{"formula": "Bi2SnBa5", "sg": "Pnma, #62", "xc": "r2SCAN shifted to the HSE06 gap+SOC", "real part of the refractive index for E ∥ a at 589 nm": 3.28, "refractive index along the b axis at 589 nm": 2.84, "refractive index n in the crystallographic c direction at λ = 589 nm": 3.16}
{"formula": "CsLiAg2Cl4", "sg": "I-42m", "xc": "r2SCAN+rVV10 shifted to the HSE06 gap", "real part of the refractive index at 589 nm with the electric field perpendicular to c": 1.86, "refractive index n in the crystallographic c direction at λ = 589 nm": 1.74}
{"formula": "TlRbCO3", "sg": "C2/m, #12", "xc": "r2SCAN shifted to the HSE06 gap", "RI at 589 nm (65° from the c axis)": 1.72, "refractive index along the b axis at 589 nm": 1.82, "index of refraction at 25° to the a-axis for a wavelength of 589 nm": 1.87}
{"formula": "CeSrRb2S4", "sg": "P2/m, #10", "xc": "r2SCAN+rVV10 shifted to the HSE06 gap", "RI at 589 nm (39° from the c axis)": 2.15, "refractive index along the b axis at 589 nm": 2.38, "index of refraction at 21° to the a-axis for a wavelength of 589 nm": 2.43}
{"formula": "allochalcoselite (PbCu6O8Se2Cl5)", "xc": "r2SCAN+rVV10 shifted to the HSE06 gap", "refractive index along the b axis at 589 nm": 2.03, "index of refraction at 45° to the a-axis for a wavelength of 589 nm": 2.13, "RI at 589 nm (16° from the c axis)": 2.25}
{"formula": "Cu2Mn3Sn(PO4)6", "sg": "P1", "xc": "r2SCAN+U shifted to the HSE06 gap", "refractive index at 589 nm nearly normal to the ab plane": 1.91, "n (λ = 589 nm, E at 52° to b)": 2.05, "index of refraction at 24° to the a-axis for a wavelength of 589 nm": 2.13}
{"formula": "Cu2YDyO2Se2", "sg": "P4mm, #99", "xc": "r2SCAN shifted to the HSE06 gap", "real part of the refractive index at 589 nm with the electric field perpendicular to c": 2.81, "refractive index n in the crystallographic c direction at λ = 589 nm": 2.67}
{"formula": "Ba5Sb4", "sg": "Cmce", "xc": "r2SCAN+rVV10 shifted to the HSE06 gap", "real part of the refractive index for E ∥ a at 589 nm": 4.17, "refractive index along the b axis at 589 nm": 4.03, "refractive index n in the crystallographic c direction at λ = 589 nm": 4.58}
{"formula": "BaPaTaO6", "sg": "P-31c", "xc": "r2SCAN shifted to the HSE06 gap", "real part of the refractive index at 589 nm with the electric field perpendicular to c": 1.98, "refractive index n in the crystallographic c direction at λ = 589 nm": 1.83}
{"formula": "NiMgAgF6", "sg": "C2/c, #15", "xc": "r2SCAN+U shifted to the HSE06 gap", "refractive index along the b axis at 589 nm": 2.03, "RI at 589 nm (41° from the c axis)": 2.07, "index of refraction at 39° to the a-axis for a wavelength of 589 nm": 2.28}
{"formula": "AlPtNaO4", "sg": "Imma, #74", "xc": "r2SCAN shifted to the HSE06 gap", "real part of the refractive index for E ∥ a at 589 nm": 1.99, "refractive index along the b axis at 589 nm": 2.30, "refractive index n in the crystallographic c direction at λ = 589 nm": 2.15}
{"formula": "TiRb2P2", "sg": "Ibam, #72", "xc": "r2SCAN+rVV10 shifted to the HSE06 gap", "real part of the refractive index for E ∥ a at 589 nm": 2.85, "refractive index along the b axis at 589 nm": 2.67, "refractive index n in the crystallographic c direction at λ = 589 nm": 1.75}